DFT results

Na2Ni3SbO8 (space group R-3m) by CHGNet 0.3.0 (machine-learned potential) -> mean atomic volume 11.8 Å³ per atom
RhAuPb4 (space group I422) by DFT (PBEsol) -> mean atomic volume 23.4 Å³ per atom
ordered Mo0.5W0.5O3 (space group P4/mmm) by PET-OMat-S (machine-learned potential) -> G_VRH 122.2 GPa, aggregate Young's modulus Y (VRH) 306.0 GPa, C11 372.7 GPa, C12 217.8 GPa, C13 30.57 GPa, C33 549.9 GPa
ReMoS2Te2, free-standing 2D crystal by r2SCAN+rVV10 -> mean density of states in a window of roughly ±0.2 eV centred on EF 0.457 states/eV per atom
GaInPAs (space group P3m1), +1% (0001) biaxial strain by r2SCAN+D3(BJ) -> calculated Eg 0.50 eV
CaIrO3-type MgNaF3 by DFT-LDA -> calculated Eg 6.88 eV
NiPtGeSi (space group Pmc21) by MACE-MPA-0 (machine-learned potential) -> lowest optical phonon frequency at Γ (imaginary shown as negative) 76.11 1/cm
Ge13C3 (space group Cm) by PET-OMat-S (machine-learned potential) -> mean atomic volume 19.1 Å³ per atom